Calculated properties

Compound & Space group & System & Functional & Remark & Result \\
\hline
monoclinic Al5SbPAs3 & Cm, No. 8 & - & DFT-PBEsol & - & E_f -0.4 eV/atom \\
hexagonal ordered In0.5Ga0.5S & P63mc, No. 186 & - & DFT (LDA) & doubtful: it includes the strain energy of another functional's geometry & E_f -0.6 eV/atom \\
Sc2Sb2S3Te3 & Cm & - & PBE+D3(BJ) & - & volume per atom 26 Å3/atom \\
Sc2Ni2In & P4/mbm & neutral Sc-on-In antisite, 30-atom cell, from the pure elements & DFT-PBE & doubtful: it includes the strain energy of another functional's geometry & defect formation enthalpy ΔHf 0.5 eV \\
BiNbO4 & P2/c & Mo substituting for Nb, 1 in 4 & DFT-PBE & - & net spin magnetic moment per cell 1 Bohr magnetons \\
triclinic MgLi2C2O6 & P-1, No. 2 & - & DFT-PBEsol & doubtful & conduction-band effective mass 1.83 m₀ \\
monoclinic ordered Si0.5Ge0.5 & Cm, No. 8 & neutral Si vacancy defect (v(Si)) (site 2 of 6), in the germanium-rich limit, using a cell of 36 atoms & DFT-PBE & - & defect formation enthalpy ΔHf 2.8 eV \\
rhombohedral ordered Sn0.25Si0.25Ge0.5 & R3m, No. 160 & - & DFT-PBE & - & density ρ 4.701 g/cm3; average nearest-neighbour interatomic distance 2.489 Å; length of lattice vector a 4.172 Å; unit-cell edge length c 20.53 Å; average nearest-neighbor distance around Si (CN = 4) 2.492 Å; average nearest-neighbor distance around Ge (CN = 4) 2.561 Å \\